Formula, System, Functional, Remark, Oxygen-17 quadrupolar coupling C_Q [MHz]
"InGaZnO₄ (amorphous, low density, 4.75 g/cm³)", "O atom (bonded to 4 Zn at 1.90 to 2.03 Å), non-defective cell, melt-quench realization 6", r2SCAN with semicore states, such values missed their lab check; a learned potential made the glass, 1.83